First-principles data

With GGA-PBEsol, we obtain for a neutral C vacancy (site 2 of 4) in GeSi₄C₄Sn (space group Cm) (30-atom supercell) an average outward displacement of the defect's nearest neighbors of -0.044 Å and a largest host-atom relaxation distance of 0.446 Å.